Computed values

At the DFT-LDA level, a neutral V-on-In antisite in Mg2InVO6 (R3) (40-atom cell) shows a computed widest gap near the Fermi level of 1.853 eV and a computed gap between filled and empty levels of 0.000 eV.
At the DFT (PBEsol) level, MgLa3Al2 (P-3m1) shows a density of states within about 0.4 eV of the Fermi level of 0.741 states/eV per atom, a shear modulus (Hill average) of 27.29 GPa, a Young's modulus (Hill average) of 68.43 GPa, an elastic constant C11 of 95.64 GPa, an elastic constant C12 of 28.70 GPa and an elastic constant C13 of 15.22 GPa.
At the DFT (PBEsol) level, ZrVSe4 (P21) shows a magnetic moment of 0.17 μB/atom.
According to HISS, the (11-20) surface plane of Hf3NbAl2C2 (P3m1) (thickness t = 8.0 Å) has a computed band gap of 0.00 eV.
According to HSE06 hybrid DFT, the (100) surface of Ag2SnSTe2 (Cmc21) (6.6 Å film) has an ionization potential of 5.84 eV.
At the PET-OMat-S (machine-learned potential) level, MnPdNiGa (I-4m2) shows a bulk modulus of 136 GPa.
At the DFT-LDA level, the (001) surface plane of Rb2CaBr4 (C2/m) (thickness t = 8.1 Å) shows an ionization potential of 5.78 eV.
According to r2SCAN meta-GGA, the (110) surface plane of Cs2Zn2STe2 (C2/m) (thickness t = 4.1 Å) has a surface energy of 0.18 J/m2.